Simulation summary

hydroxylated (101) face of α-cristobalite SiO2 with 4.9 OH nm⁻² present as single silanols, band of the antisymmetric N-C stretch of CH3 bonded to N (mixed with the rock of CH3 bonded to N; 3 modes per cell) at the reacting site after the step Hf-O-H* + Zr(NMe2)4 → Hf-O-Zr(NMe2)3* + HNMe2 (earlier: HfCl4 binds at O-H and loses Cl as HCl, then H2O replaces the grafted group's Cl with OH, releasing HCl (three times)), in-plane cell area of 1.6 nm² / r²SCAN+rVV10 (remark: not checked against measurements; the product may have lower forms) / IR intensity per cell with the field normal to the surface: 30 km/mol